First-principles data

When rhombohedral Y<sub>2</sub>InGaO<sub>6</sub> (#146) is calculated with LDA, the electron effective mass is 0.35 m_0.

We ran r²SCAN on hexagonal Ca<sub>2</sub>PBr (#187) and found that its electron effective mass is 0.32 m_0.